First-principles data

Within r2SCAN, NaAgSn2F10·2H2O [C2/m, #12] is found to have a bulk modulus of 21 GPa.